Computed values

| Crystal | Case | Functional | Remark | Result |
|---|---|---|---|---|
| electron-induced heterolytic cleavage TaF$_2$Cl$_2$ → TaFCl$_2$⁺ + F⁻ in the gas phase | - | r²SCAN-D4//ωB97X-D3(BJ) | not checked against measurements | thermochemical threshold energy at 0 K 10.34 eV |
| H$_3$PO$_4$-induced Ge–O bond rupture in the germanium model cluster Ge(GeH$_3$)$_3$–OH in aqueous media | 3 additional explicit water molecules, 1 M etchant, associative mechanism | B3LYP-D4/C-PCM | this method missed its lab check; rough, as its top isn't a saddle | Gibbs energy rise at 25 °C (between the two points that set ωB97M-V's barrier) 47.8 kJ/mol |
| initially bare Ge(100), with buckled dimers (p(2×2)), after adsorbing 3.1 N per nm² | 1.28 nm² cell | rev-vdW-DF2//r²SCAN+rVV10 | a rebuilt layer, which a real surface needn't reach; r2SCAN+rVV10 missed its lab check on level shifts | shift of the vacuum level from the unmodified surface (against the potential deep in the slab) -0.03 eV |
| S⁻ formation via the gas-phase ion-pair process AsS + e → S⁻ + As⁺ + e | - | r²SCAN-D4//ωB97X-D3(BJ) | not checked against measurements; an atom's spin-orbit lowering may be too small | thermochemical threshold energy at 0 K 11.95 eV |